[rev-vdW-DF2] TiSi₂(131) surface step SiBr₂I(ad) → SiBrI(ad) + Br(ad) (Strukturbericht C54, Si/Ti-terminated, cell edges a < b < c): Si-Br distance in the transition state (breaking bond) = 2.90 Å, magnitude of the transition state's imaginary frequency (rigid slab) = 72 cm-1, net Bader charge on the adsorbate in the transition state = -0.84 e, zero-point correction to the forward barrier = -0.01 eV